Calculated properties

HSE06 hybrid DFT gives Sr6BiAl(BO3)6 [R-3] a calculated min. direct gap of 5.59 eV and a calculated band gap including spin-orbit coupling of 4.48 eV.